DFT results

gaseous GaMe2 by PBE0-D3(BJ) => coordination bond length Ga-C, central atom to ligand 1.987 Å, intrinsic atomic orbital charge on the central Ga 0.59 e, Q_Bader of the central Ga 0.81 e